DFT results

formula; space group; case; measured; functional; remark; result
Li2Na2Se3S; P3m1; -; -; revPBE; -; directionally averaged hole effective mass (harmonic mean) 1.455 m0
ordered W0.5Mo0.5O2; Cmmm; (010) slab, film 7.0 angstroms in thickness; -; DFT-PBE; -; E_vac − EF 5.55 eV
CsCl-type RhY; -; (110) slab, film 12.0 angstroms in thickness; -; DFT-PBE; -; electronic DOS in a window of about ±0.2 eV centered on the Fermi energy 0.653 states/eV per atom
ordered CdS0.5Se0.5; Pmc21; -; -; HSE06@PBE; -; theoretical VBM–CBM gap 1.74 eV
PtCuAl2; P21; -; -; DFT-PBEsol; -; electronic DOS in a window of about ±0.2 eV centered on the Fermi energy 0.260 states/eV per atom
MgCdCl2Br2; Cm; sheet, 3 layers; -; r²SCAN+rVV10; doubtful; valence band maximum below the vacuum level 7.58 eV
SnGeSi4; Cm; -; -; DFT-r2SCAN; -; atomic volume 24.5 Å³/atom
SiGe; P-3m1; -; Si0.5Ge0.5 (alloy, amorphous): optical gap = 1.45 eV (film, hydrogenated a-Si,Ge:H, about 50 at.% Ge, glow discharge, Tauc plot); HSEsol; -; theoretical VBM–CBM gap 0.61 eV